Computed values

ordered Sn0.75Ge0.25S0.75Se1.25 (space group P3m1), Cr-for-Sn substitution (site 2 of 3), 1 of 12 replaced / hybrid DFT (HSE06) (remark: doubtful: it includes the strain energy of another functional's geometry) / energy of substitution -0.31 eV
NaLi2BiBr6 (space group R3), neutral Bi-on-Li antisite (site 1 of 2), 40-atom cell / hybrid DFT (HSE06) / computed largest energy gap near the Fermi level 2.717 eV / computed energy of the lowest unoccupied state relative to the highest occupied state 2.717 eV